DFT results

Within DFT (r2SCAN), Sn on Si's site next to interstitial H in alpha-quartz SiO2 (space group P3221) (charge -1, C1 symmetry) is found to have a bond length H-O (at the defect, 72-site cell, one k-point) of 0.992 Å, a distance H···O (to the nearest acceptor that the defect's H faces, 72-site cell, one k-point) of 1.529 Å and a net spin moment of 0 μB.